First-principles data

Within DFT-r2SCAN, TaFeNiAl (F-43m) is found to have a Ta 5d PDOS at EF (states/eV/Ta atom) of 0.31, a Fe 3d PDOS at EF (states/eV/Fe atom) of 0.18, a Ni 3d PDOS at EF (states/eV/Ni atom) of 0.16 and an Al 3p PDOS at EF (states/eV/Al atom) of 0.093.